Computed values

compound & symmetry & case & method & result \\
\hline
monoclinic AlB2BiO6 & C2 & - & DFT (PBEsol) & unit-cell parameter a 7.281 Å; unit-cell parameter b 5.796 Å; lattice parameter c 6.993 Å \\
Al3Ge2Sc2 & - & (100) thin film, approximately 10 Å thick, indexed in the ordered unit cell, with Ga on the outermost Al sites & DFT (r2SCAN) & E_vac − E_F 4.10 eV \\